thermal ALD of Ru on Ru(10-15) from Ru(C6H6)(chd), then HCOOH, doses: 10 Pa for 2 s then 100 Pa for 10 s, with 5 s purges, chd: 1,3-cyclohexadiene | a mean-field microkinetic model on RPBE//rev-vdW-DF2 (worse than guessing on published processes) (remark: this model missed its lab check; every site acts as a step edge in the model; the precursor already loosens a ligand as it lands; the model has no sink for the precursor's carbon, so any that stays limits growth; no sign that the precursor is stable) | ALD process window, max. temperature (50–400 °C scanned) 300 °C